DFT results

formula  space group  theory  computed smallest valence-to-conduction band separation at the same k-point [eV]
Pb4Se3Cl2  #164  hybrid DFT (HSE06)  1.33